DFT results

[HSE06 on r²SCAN geometries] a-InGaZnO4 obtained at a quenching rate of 270 K ps⁻¹, O atom (bonded to 2 In and 2 Zn; 2.79 Å from the defect) at an O vacancy (charge 0; the missing O was bonded to 1 In, 1 Ga and 2 Zn; nearest metals Ga at 1.5 Å, In at 1.9 Å, Zn at 2.2 Å, Zn at 2.5 Å and In at 3.5 Å) (remark: such values missed their lab check; a learned potential made the glass): quadrupole coupling C_Q of ¹⁷O = 2.34 MHz